Calculated properties

r2SCAN predicts that Be on Ga's site next to S on O's site in β-Ga2O3 (C2/m) (charge -1, at a 4-fold site of Ga and a 3-fold site of O, Cs symmetry) has a mean distance from Be to 3 O neighbours (for the defect's Be) of 1.640 Å and a net spin moment of 0 μB.